Calculated properties

We ran DFT (PBEsol) on the point defect P_{O} (site 4 of 8) in orthorhombic ordered Hf0.25Zr0.25Ti0.5O2 (No. 25) (1/16 substitution) (remark: doubtful: it includes the strain energy of another functional's geometry) and found that its substitution energy is 8.43 eV.

When Bi substituting for Ge (next to 3 Ge and 1 Si) in SiGe (P21/m) (under +2% of biaxial strain in the (001) plane ({110} on the underlying cubic axes), 1 in 16) is calculated with r2SCAN meta-GGA (remark: doubtful: it includes the strain energy of another functional's geometry), the substitution energy is 1.50 eV.

We ran SevenNet-0 (machine-learned potential) on the point defect Zn_{Cu} in tetragonal Ag-Cu-Al compound AgCuAl6 (No. 123) (1/4 substitution) and found that its substitution energy is 0.14 eV.

We ran PBE+D3(BJ) on the point defect In_{Sn} (next to 1 Ge and 3 Si) in rhombohedral ordered Sn0.5Ge0.25Si0.25 (No. 160) (1/14 substitution) (remark: doubtful: it includes the strain energy of another functional's geometry) and found that its substitution energy is 0.36 eV.

We ran r2SCAN+D3(BJ) on the point defect P_{Se} in cubic potassium sodium selenide (KNaSe) (No. 216) (1/8 substitution) and found that its substitution energy is 3.57 eV.

When the point defect Co_{Fe} in full-Heusler AlFe2Ta (1/16 substitution) is calculated with SevenNet-l3i5+D3(BJ) (machine-learned potential), the substitution energy is -0.03 eV.

We ran DFT (PBEsol) on the point defect N_{O} in cubic strontium titanium oxide (No. 221) (1/24 substitution) (remark: doubtful) and found that its substitution energy is 5.31 eV.

We ran MACE-MPA-0 (machine-learned potential) on the point defect Sn_{Ga} in trigonal ordered In0.5Ga0.5N (No. 156) (1/9 substitution) and found that its substitution energy is 1.27 eV.

When the point defect Nb_{Ta} in cubic Y-Ta-W compound YTaW4 (No. 216) (1/4 substitution) is calculated with DFT (PBEsol), the substitution energy is 0.03 eV.

We ran PET-OMAD-S (machine-learned potential) on the point defect N_{C} (site 2 of 2) in tetragonal Si4C3Ge (No. 115) (1/12 substitution) and found that its substitution energy is -0.31 eV.

When the point defect As_{S} (site 3 of 4) in monoclinic ordered Hg0.25Zn0.75S (No. 6) (1-in-16 substitution, +2% biaxial epitaxial strain on (010), i.e. {11-20} referred to the hexagonal parent cell) is calculated with PET-OMat-S (machine-learned potential), the substitution energy is 1.97 eV.

When the point defect Cd_{Cu} in cuprite dicopper oxide (1/16 substitution) is calculated with DFT (PBEsol), the substitution energy is 0.39 eV.

We ran SevenNet-l3i5+D3(BJ) (machine-learned potential) on the point defect P_{S} (site 1 of 2) in trigonal ordered AlTe0.25Se0.25S0.5 (No. 156) (1/8 substitution) and found that its substitution energy is 2.09 eV.

We ran PET-OMat-S+D3(BJ) (machine-learned potential) on the point defect La_{Y} in cubic sodium calcium yttrium selenide (Na3CaYSe4) (No. 215) (1/4 substitution) and found that its substitution energy is -0.46 eV.

When the point defect Zr_{Hf} in trigonal HfTi2CN2 (No. 156) (1/4 substitution) is calculated with PET-OMat-S (machine-learned potential), the substitution energy is 0.22 eV.

When the point defect P_{Te} (site 1 of 4) in triclinic MoTe4Br (No. 2) (1/16 substitution) is calculated with r2SCAN meta-GGA (remark: doubtful: it includes the strain energy of another functional's geometry), the substitution energy is 1.01 eV.